| Formula | Space group | Theory | Result | experiment |
|---|---|---|---|---|
| cryolite-type Na3ScCl6 | - | r2SCAN+rVV10 | crystal density 2.37 g/cm^3; energy above the lowest-energy combination of other phases -5 meV per atom; cohesive energy (E_coh) 3.85 eV atom⁻¹ | - |
| rocksalt yttrium mononitride | Fm-3m | r2SCAN | crystal density 5.82 g/cm^3; energy above the lowest-energy combination of other phases -335 meV per atom; cohesive energy (E_coh) 6.42 eV atom⁻¹ | density 5.9 g/cm³, cohesive energy 1197 kJ/mol (heats of formation) |
| MnFeGa | P63/mmc | r2SCAN | crystal density 7.49 g/cm^3; energy above the lowest-energy combination of other phases 71 meV per atom; cohesive energy (E_coh) 3.67 eV atom⁻¹; density of states at the Fermi energy 0.22 per eV per atom | - |
| SrPd3Zn2 | P6/mmm | r2SCAN | crystal density 8.16 g/cm^3; energy above the lowest-energy combination of other phases -35 meV per atom; cohesive energy (E_coh) 3.52 eV atom⁻¹; density of states at the Fermi energy 0.27 per eV per atom | - |
| C6H8O2N3Cl | P21/c | r2SCAN+D4 | crystal density 1.60 g/cm^3; energy above the lowest-energy combination of other phases 214 meV per atom | - |
| auricupride (Cu3Au) | - | r2SCAN | crystal density 12.38 g/cm^3; energy above the lowest-energy combination of other phases -11 meV per atom; cohesive energy (E_coh) 3.81 eV atom⁻¹; density of states at the Fermi energy 0.26 per eV per atom | - |
| Ti10GeSb6 | P-31m | r2SCAN | crystal density 6.83 g/cm^3; energy above the lowest-energy combination of other phases -13 meV per atom; cohesive energy (E_coh) 4.50 eV atom⁻¹; density of states at the Fermi energy 0.69 per eV per atom | - |
| magnesium tin nitride | Pmc21 | r2SCAN | crystal density 5.12 g/cm^3; energy above the lowest-energy combination of other phases 5 meV per atom; cohesive energy (E_coh) 4.13 eV atom⁻¹ | - |